Simulation summary

Si-H cleavage reaction between the OH⁻ anion and SiGe in aqueous media (cluster model: SiH(GeH3)(OH)-H), extra explicit waters: 3, etchant: 1 M, mechanism: associative by ωB97M-V/C-PCM//B3LYP-D4 (remark: this method missed its lab check; the change with temperature is unreliable) => per-bond log10 TST rate (rate in s⁻¹) for 1 M etchant at T = 80 °C 4.9
Mo diffusion along the coincidence interface of Ru(0001) with β-Si3N4(0001), 25:3 heterointerface supercell, azimuthal angle 30°, misfit strain of 2.6% and 2.6% accommodated in Si3N4 by DFT (PBEsol) (remark: the same calculation in r2SCAN missed its lab check; an idealized interface) => E_m of the substitutional Mo–Ru vacancy pair along [2-1-10] 2.76 eV, E_m of the substitutional Mo–Ru vacancy pair along [01-10] 2.76 eV, migration energy of the Mo interstitial or interstitialcy along [2-1-10] 3.42 eV, migration energy of the Mo interstitial or interstitialcy along [01-10] 3.42 eV
substrate-free SnO2 film (tetragonal rutile, P42/mnm) with (110) orientation and 6 layers of cations, 2×1 lateral cell (43 Å²), no adsorbates, 1 substitutional Zn at Sn sites and 1 V_O, dopants in the subsurface cation layer by r2SCAN+rVV10 (remark: not checked against measurements) => mean Δ bond vector, doped vs undoped, in cation layer 1 from the dopant-side face 0.13 angstrom, mean Δ bond vector, doped vs undoped, in cation layer 2 from the dopant-side face 0.46 angstrom, mean Δ bond vector, doped vs undoped, in cation layer 3 from the dopant-side face 0.05 angstrom, mean Δ bond vector, doped vs undoped, in cation layer 4 from the dopant-side face 0.02 angstrom, mean Δ bond vector, doped vs undoped, in cation layer 5 from the dopant-side face 0.01 angstrom, mean Δ bond vector, doped vs undoped, in cation layer 6 from the dopant-side face 0.01 angstrom
rutile titanium(IV) oxide (P42/mnm), substitutional Mn impurity at the Ti site, net spin moment: 4 μB for charge -1, 5 μB for charge -2 by HSE06 hybrid DFT (remark: depends on the cell's size; the host also self-traps holes; such values missed their lab check) => emission bandwidth at 0 K for hole capture by a center of charge -2 0.55 eV
glassy InGaZnO4, Zn atom (bonded to 5 O; 3.39 Å from the defect) at an O vacancy (charge +2; the missing O was bonded to 4 Zn; nearest metals Zn at 2.3 Å, Zn at 2.4 Å, Zn at 2.4 Å, Zn at 3.3 Å and Zn at 3.4 Å) by LAK on r2SCAN geometries (remark: such values missed their lab check; a learned potential made the glass; the sign means little, as η is near 1) => zinc-67 quadrupolar coupling C_Q -13.9 MHz
reaction AlH(CH3)2* → Al(CH3)2* + H* on Al-terminated θ-CuAl2(001) precovered with 1.1 iPr-amd per nm², 1.83 nm² cell, iPr-amd: N,N'-diisopropylacetamidinate by rev-vdW-DF2 => Al-H separation at the saddle point for the dissociating bond 2.61 angstrom, magnitude of the TS imaginary frequency with the slab atoms held fixed 95 cm-1, net atomic Bader charges summed over the adsorbate in the transition state -0.71 e, ZPE(TS) − ZPE(reactant state) -0.06 eV
(0001)-oriented wurtzite-phase ZnO, surface-hydroxylated to 5.6 bridging OH groups/nm², surface Zn atom (bonded to 3 O, and to N of the adsorbate; 1.4 Å below the adsorbate-free surface's top heavy atom; one of 2 alike) beside intact adsorbed N2H4, surface concentration Γ = 0.92 nm⁻² by r2SCAN on r2SCAN+rVV10 geometries (remark: the slab has an unscreened polarization field; a bond of the surface opens) => ground-state q_Bader(Zn) 1.25 e, Bader atomic charge q(Zn) in the core-hole final state, hole charge counted 1.83 e
dissociation of adsorbed CH3CH2I to adsorbed CH2CH2I and H on Ir(111) with 3.1 preadsorbed acetylacetonate ligands per nm², 1.61 nm² cell, acac: acetylacetonate by rev-vdW-DF2 (remark: this method missed its lab check on clean surfaces' barriers; the layer has a lower arrangement that the search missed; the barrier may be too high, as the path starts above the reactants' lowest state; the layer rearranges into a higher form than its reference, and a lower one may exist; the search may have missed a lower arrangement of the layer; it binds differently on the clean surface; the clean surface's cell may differ in width) => ΔE_TS relative to the clean surface (gas-phase reference for both) 1.93 eV